Crystal; Symmetry; System; Method; Remark; ΔEf [eV]
tetragonal Au₃BaSi; No. 107; neutral Ba self-interstitial (Baᵢ), 25-atom simulation cell, with respect to the elemental phases; GGA-PBEsol; -; 2.24
HfTa3C4; Cmmm; neutral C vacancy (next to 1 Hf and 5 Ta), 32-atom cell, from the pure elements; r2SCAN+D3(BJ)-ATM; -; 0.89
monoclinic ZrY₂O₅; No. 15; neutral O vacancy defect (Vac_O) (site 3 of 3), 32-atom simulation cell, with respect to the elemental phases; MACE-MPA-0 (machine-learned potential); -; 6.36
hexagonal NiTaGe; No. 189; neutral antisite Ni on the Ge sublattice (Ni_Ge) (next to 6 Ni and 3 Ta), 27-atom simulation cell, with respect to the elemental phases; r²SCAN; -; 0.06
orthorhombic Al₂GaBAs₄; No. 25; neutral antisite B on the Ga sublattice (B_Ga), 64-atom simulation cell, with respect to the elemental phases; HSE; doubtful: it includes the strain energy of another functional's geometry; 1.78
rhombohedral Ag₃Mg₄; No. 148; neutral Ag vacancy defect (Vac_Ag), 28-atom supercell, Ag-rich conditions; HSE; doubtful: it includes the strain energy of another functional's geometry; 0.80
cubic Sn₂Pd₃S₂; No. 199; neutral Sn self-interstitial (Snᵢ), 28-atom simulation cell, with respect to the elemental phases; PET-OMat-S (machine-learned potential); -; 1.62
tetragonal Ca₂SrBa₉; No. 123; neutral antisite Sr on the Ba sublattice (Sr_Ba) (site 2 of 4), 24-atom simulation cell, with respect to the elemental phases; r²SCAN; -; 0.04